Simulation summary

When the reaction cyclo[C(CH(CH3)2)CHCH2C(CH3)CHCH]* → cymene* + H* on Ru(0001) (cymene: p-cymene) is calculated with rev-vdW-DF2, the dTS(C-H), breaking bond is 1.55 Å, the ν‡ (magnitude of the imaginary frequency, fixed slab) is 918 1/cm, the total net Bader charge of the adsorbed species in the TS geometry is -0.37 e and the zero-point energy contribution to the forward activation barrier is -0.15 eV.